DFT results

TaRu3 intermetallic (space group P-6m2) by PBEsol + spin-orbit coupling => Eliashberg coupling constant λ 0.68, percentage of the electron-phonon coupling constant λ from the three lowest branches 43 %, superconducting T_c 4.0 K, anisotropic superconducting transition temperature 4.3 K, critical temperature T_c estimated with McMillan's equation 4.4 K, superconducting transition temperature from the Allen–Dynes formula 4.5 K